Computed values

Crystal & Space group & System & Theory & Remark & Result \\
\hline
H$_2$PO$_4$⁻-assisted Si–O hydrolysis step in the aqueous etching of SiO$_2$ (modeled by the Si(OSiH$_3$)(OH)$_2$-OSiH$_3$ cluster) & - & 3 further explicit waters, etchant at 1 mol/L, associative path & r²SCAN-D4/SMD//B3LYP-D4 & this method missed its lab check & Gibbs energy of the reactant complex relative to the separated reactants (25 °C) 2.3 kJ/mol; Gibbs energy of the first transition state relative to the separated reactants (Si-O forms, 25 °C) 56.3 kJ/mol; Gibbs energy of the first intermediate relative to the separated reactants (adduct, 25 °C) 43.3 kJ/mol; Gibbs energy of the second intermediate relative to the separated reactants (adduct, 25 °C) 45.7 kJ/mol; Gibbs energy of the third transition state relative to the separated reactants (Si-O breaks and H transfer, 25 °C) 52.8 kJ/mol; Gibbs energy of the product complex relative to the separated reactants (25 °C) 17.2 kJ/mol \\
amorphous InGaZnO$_4$ generated with a cooling rate of 270 K/ps & - & O atom (bonded to 2 In and 1 Zn; 2.67 Å from the defect) at interstitial H (charge -1; as H on metal; nearest metals Zn at 1.7 Å, In at 1.8 Å, Ga at 3.0 Å, Zn at 3.0 Å and Ga at 3.5 Å) & r2SCAN meta-GGA & not checked against measurements; a learned potential made the glass; usually not the lowest form at this charge; without the cell's charged background, about 0.2 eV higher per unit of positive charge; with the core hole its sign may differ & initial-state O 1s binding-energy shift (relative to its element's mean in the defect-free film) -0.39 eV; initial-state O 1s binding-energy shift (relative to the same atom without the defect) -0.06 eV \\
MgCl$_2$(10-14) facet & - & reaction Mg(N2H4)* + N2H4(g) → Mg(N2H4)2* at a top Mg atom (originally bonded to 5 Cl), 1.56 nm² cell & HSE06-D3(BJ)//r²SCAN+rVV10 & not checked against measurements & reaction energy of the ligand's uptake -1.53 eV \\
pristine Ru(0001) & - & reaction Ru(dmbd)(CO)3 → Ru(dmbd)(CO)2* + CO* (Ru(dmbd)(CO)3 = tricarbonyl(2,3-dimethylbutadiene)ruthenium) at a full inhibitor layer of (dimethylamino)trimethylsilane (bound by SiMe3(NMe2) → SiC5H14N* + ½ H2; 1.9 per nm²), 1.57 nm² cell & optB88-vdW//r²SCAN+rVV10 & not checked against measurements; the inhibitors move aside, over an unknown barrier & reaction energy (from the separated reactants to the adsorbed products) -1.88 eV \\
the gas-phase reaction [SrI2]2 → 2 SrI2 & - & - & CCSD(T)//PBE0-D3(BJ) & not checked against measurements & dissociation enthalpy at 298 K 220.8 kJ/mol \\
PSG with a 1:8 P:Si atomic ratio (modeled as Si$_{32}$P$_4$O$_{74}$) & - & one triplet O2 molecule, at one cell's lowest site, centred 3.27 Å from the nearest atom of the undisturbed glass, closest contact O to O 3.20 Å, at rest & r²SCAN+rVV10 & the glass is a bond-switching model; the search can miss sites where the gas takes an electron or reacts & harmonic wavenumber of the guest with the glass held still (highest mode) 1630 cm-1; harmonic wavenumber of the guest with the glass held still (2nd highest mode) 80 cm-1; harmonic wavenumber of the guest with the glass held still (3rd highest mode) 60 cm-1; harmonic wavenumber of the guest with the glass held still (4th highest mode) 50 cm-1; harmonic wavenumber of the guest with the glass held still (5th highest mode) 40 cm-1 \\
hydroxylated (101) face of α-cristobalite (SiO$_2$) bearing 4.9 Q³ silanols per nm² & - & etch step (*O)GeF3 + HCl(g) → *OH + GeClF3(g) (HCl breaking the last Ge-O back bond; once the site has reacted with 2 HF; Ge in place of the reacting Si atom; the site also has a dative bond to *OH), 1.63 nm² cell & rev-vdW-DF2//r²SCAN+rVV10 & r2SCAN+rVV10 missed its lab check on barriers & activation barrier (from the adsorbed state) 0.92 eV; transition-state energy (relative to the separated reactants) 0.56 eV; reverse barrier (from the adsorbed products) 1.15 eV \\
gas-phase reaction SiCl3(CH2CH2CH3) + Si(O)(OSiH3)3 → SiCl3(CH2CHCH3) + Si(OH)(OSiH3)3 & - & second reactant: a molecular model of a non-bridging oxygen, which is an Si-O radical; surface modeled: silica & ωB97X-D3(BJ) & - & reaction entropy at 298 K and 1 bar 18.4 J/(mol K); zero-point contribution to the reaction enthalpy -8.1 kJ/mol \\
tetragonal P42/nmc HfO$_2$ with La and Nb substituting 6.25% and 6.25% of the cations, respectively & - & stress-free, one quasi-random Hf28La2Nb2O64 cell & r²SCAN+rVV10 & not checked against measurements; the tetragonal cell is distorted, and is tetragonal only on average & shortest edge of the pseudocubic cell 5.091 Å; middle edge of the pseudocubic cell 5.108 Å; longest edge of the pseudocubic cell 5.196 Å \\
a free-standing (-101) film of 8 cation layers cut from monoclinic (P21/c) ZrO2 & - & with 1 NH3 taken up on each face per 35 Å² cell & r²SCAN+rVV10 & not checked against measurements & surface stress along the cell's 5.23 Å edge (positive if tensile) -1.61 N/m; surface stress perpendicular to the cell's 5.23 Å edge (positive if tensile) 4.10 N/m; magnitude of the shear surface stress along the cell's 5.23 Å edge 0.00 N/m \\
cubic dysprosium sesquioxide & - & Ge incorporated on the Dy sublattice, Wyckoff 8a site, 6-fold coordinated by O, mean neighbour distance 2.28 Å & HSE06 hybrid DFT & the host's gap may be too narrow; this method missed its lab check; 4f levels left out & transition level above valence band (+1/-1) 3.78 eV; transition level below conduction band (+1/-1) 1.69 eV \\
decomposition of adsorbed SiCl$_2$I to adsorbed SiCl$_2$ and adsorbed I on silicon-terminated TiSi(210) (indexed with b < c < a) & - & - & optB88-vdW//rev-vdW-DF2 & not checked against measurements & reaction energy (each species adsorbed separately) -0.04 eV \\
ZnMe2 adsorbed on bare NiSi(010), in the setting Pnma, whose b is the shortest axis & - & coverage 0.89 per nm², intact & r²SCAN+rVV10 & the thin slab distorts; the surface is metastable, as it has a lower form; at best metastable, as a reacted form is lower in r2SCAN+rVV10 & deformation energy of the surface 0.25 eV; deformation energy of the adsorbate 1.19 eV; interaction energy of the deformed adsorbate and surface -2.48 eV; nonlocal dispersion term of the adsorption energy -0.40 eV \\
rhombohedral YOF & R-3m & H on O's site & HSE06 hybrid DFT & the carriers may be the host's own; the host's gap may be too narrow; this method missed its lab check & transition level above valence band (+1/-1) 5.65 eV; transition level below conduction band (+1/-1) 0.98 eV \\
gaseous YFCl2⁻ & - & doublet, anion of: dichlorofluoroyttrium & ωB97X-D3(BJ) & - & Hirshfeld charge on the Y atom 0.21 e; Hirshfeld charge on the F atom -0.40 e; Hirshfeld charge on each Cl atom -0.41 e; Hirshfeld spin population on the Y atom 0.95; Hirshfeld spin population on the F atom 0.01; Hirshfeld spin population on each Cl atom 0.02 \\
gas-phase reaction Al(SMe)3 → Al(SMe)2 + SMe & - & - & r²SCAN-D4//PBE0-D3(BJ) & not checked against measurements & bond dissociation enthalpy at 298 K 350.7 kJ/mol \\
an isolated pair of neutral Ti and Cs atoms & - & lowest electronic state found, positive if the Cs end is positive & scalar-relativistic r²SCAN & - & dipole moment (2.2 Å apart) 4.87 D; dipole moment (2.4 Å apart) 6.21 D; dipole moment (2.6 Å apart) 6.83 D; dipole moment (2.8 Å apart) 7.17 D \\
CH$_3$C(CH)O* → CH$_3$C(C)O* + H* on Rh(111) & - & - & r²SCAN+rVV10//rev-vdW-DF2 & not checked against measurements; the slab's lower magnetic state isn't used & reaction energy (each species adsorbed separately) -0.08 eV \\
the gas-phase dissociation NbOBr3 → NbOBr2 + Br & - & - & CCSD(T)//ωB97X-D3(BJ) & not checked against measurements; some of this molecule's thresholds have a large triples correction & bond dissociation energy at 0 K 3.78 eV \\
an isolated pair of neutral Fe and Os atoms & - & lowest electronic state found, relative to the separate atoms & scalar-relativistic r²SCAN & not checked against measurements & interaction energy (0.3 Å apart) 10788.9 eV; interaction energy (0.35 Å apart) 7139.8 eV; interaction energy (0.4 Å apart) 4824.6 eV; interaction energy (0.45 Å apart) 3365.0 eV; interaction energy (0.5 Å apart) 2413.3 eV; interaction energy (0.6 Å apart) 1299.9 eV \\
diffusion of the Si self-interstitial along the (211) twin boundary in C11b MoSi2 & - & - & DFT (PBEsol) & not checked against measurements & migration barrier (along [1-20]) 0.95 eV; migration barrier (along [21-5]) 0.95 eV; migration barrier in the easiest direction minus the bulk's 0.54 eV; migration barrier in the easiest direction minus the bulk's, plus the segregation energy -3.44 eV \\
aqueous equilibrium [B(OH)4]⁻ + C3H4O4 ⇌ [B(C3H2O4)(OH)2]⁻ + 2 H2O & - & ligand, in any protonation state: malonate & ωB97M-V/C-PCM//B3LYP-D4 with no outer waters & not checked against measurements, and ωB97M-V/SMD's mean absolute error on binding constants is 8.1 log units & log10 of the equilibrium constant at 25 °C 14.0 \\
layered hexagonal (held flat) ZnO with Ca on 33.3% of the cation sites & - & stress-free, one quasi-random Zn32Ca16O48 cell & DFT-LDA & not checked against measurements & energy relative to the wurtzite phase 54.5 meV per formula unit \\
isolated F⁰–Te⁰ atom pair & - & lowest electronic state found, relative to the separate atoms & scalar-relativistic ωB97M-V & not checked against measurements & interaction energy (1.8 Å apart) -3.453 eV \\